Calculated properties

| crystal | system | method | remark | result |
|---|---|---|---|---|
| wurtzite AlN with P on 2.08% of the anion sites | stress-free, Al48PN47 cell, lowest unconstrained path found for polarization reversal in 48 formula units | DFT (PBEsol) | not checked against measurements | ferroelectric switching energy barrier 87.5 meV per formula unit |
| bare Rh(111) | ordered monolayer of the amine C8H19N (R-NH2 → RNH2*, R = octyl) | BEEF-vdW on rev-vdW-DF2 geometries | not checked against measurements; a small difference, which magnifies errors | energy change per molecule added on taking the packing density from 4.02 to 4.60 per nm² (negative if energy is released) -0.4 eV; energy change per molecule added on taking the packing density from 4.60 to 5.36 per nm² (negative if energy is released) -1.4 eV |
| amorphous In-Ga-Zn-O (In:Ga:Zn = 2:1:3) | O atom (neighbours In at 2.04 Å (which has 4 O), In at 2.13 Å (5 O), In at 2.18 Å (6 O)), non-defective cell, melt-quench realization 3, spectrum broadened by 1 eV, photon energies calibrated using the experimental ZnO peak | LAK with a full core hole on r2SCAN geometries | such values missed their lab check; a learned potential made the glass | O K-edge XANES onset energy at σ = 0.25 Mb 530.81 eV; centre of gravity of the oxygen K-edge X-ray absorption spectrum over 528–548 eV 537.93 eV; X-ray absorption peak energy E_p (O K edge, 1st of 3 peaks) 532.1 eV; position of the 2nd of 3 oxygen K-edge absorption peaks 534.5 eV; O K-edge absorption peak energy (3rd of 3 peaks) 537.7 eV |
| amorphous Ga-Zn-O with Ga:Zn = 1:1 | O atom (bonded to 2 Ga and 1 Zn; 2.29 Å from the defect) at an O vacancy holding one H (charge +1; as H on metal; the missing O was bonded to 1 Ga and 3 Zn; nearest metals Zn at 1.7 Å, Zn at 2.0 Å, Ga at 2.1 Å, Zn at 2.9 Å and Ga at 3.4 Å) | HSE06 on r2SCAN geometries | such values missed their lab check; a learned potential made the glass | ¹⁷O QCC (C_Q) 4.94 MHz |